With r2SCAN, we obtain for Sr2MgWO6 (space group C2/m, No. 12) a formation energy of -3.0 eV per atom.
With r2SCAN, we obtain for Sr5Ge2N6 (space group C2/c, No. 15) a lattice thermal conductivity along a at 300 K by the Boltzmann equation in r2SCAN of 1.26 W/(m K), a lattice thermal conductivity along b at 300 K by the Boltzmann equation in r2SCAN of 1.10 W/(m K), a lattice thermal conductivity along c at 300 K by the Boltzmann equation in r2SCAN of 1.06 W/(m K), a free path beyond which half of the heat is carried at 300 K by the Boltzmann equation in r2SCAN of 2.0 nm, a mean lattice thermal conductivity with one isotope of each element at 300 K by the Boltzmann equation in r2SCAN of 1.15 W/(m K) and a share of the heat-carrying phonons' scattering that is by four-phonon collisions at 300 K by the Boltzmann equation in r2SCAN of 17.0 %.
With G0W0@r2SCAN, we obtain for Pt2Te (space group Fm-3m, No. 225) a lifetime of electrons at 2 eV by G0W0 of 7.7 fs, an inelastic mean free path of electrons at 2 eV by G0W0 of 3.7 nm, an inelastic mean free path of electrons at 5 eV by G0W0 of 1.7 nm, a lifetime of holes at 2 eV by G0W0 of 6.2 fs and an inelastic mean free path of holes at 2 eV by G0W0 of 3.0 nm.
With r2SCAN, we obtain for Sc5CO5 (space group C2/m) a shear modulus of 116 GPa and a Young's modulus of 285 GPa.